First-principles data

## Y₂CuGe₄O₁₂ [No. 2]
r²SCAN+U results
mean free path at which the normalized cumulative κ_ph reaches 0.5 at 300 K in r²SCAN+U BTE calculations: 21.8 nm
four-phonon contribution to the total scattering rate of heat-carrying phonons at 300 K (BTE, r2SCAN+U): 15.9 %

## TiTaSi₄ [No. 38], spin-orbit: if heavy
Eliashberg theory (on r²SCAN's linear response, with PBEsol's spin-orbit correction) results
r2SCAN superconducting coherence length in the clean limit, including any spin-orbit correction: 194 nm
relative spread of the superconducting gap over the Fermi surface (r2SCAN, with any SOC correction): 69 %
r2SCAN λ⟨ω²⟩ with spin-orbit correction where applied: 497 meV²

## Th₂(CN₂)N₂ [No. 164]
HSE results
theoretical bandgap energy: 3.14 eV

## Ni₂Mn₃O₈ [No. 12]
r²SCAN+U results
V/N: 10.0 Å3/atom

## AgInSnS4 [Imma]
r²SCAN results
r2SCAN Boltzmann-transport lattice thermal conductivity κ_l along the best-conducting direction at 300 K: 2.47 W/(m K)

## Ti₃Co₃Ga [No. 63]
r²SCAN results
crystallographic density D_x: 6.84 g/cm^3
energy relative to the most stable decomposition products: 185 meV atom⁻¹
E_coh per atom: 4.72 eV/atom
electronic DOS g(E_F): 0.60 per eV per atom

## Hf₄CoGa [No. 124]
GGA-PBEsol results
formation energy from the elements: -0.36 eV/atom

## Ba₃Au₂O [No. 63]
r²SCAN+rVV10 results
V/N: 30.8 Å3/atom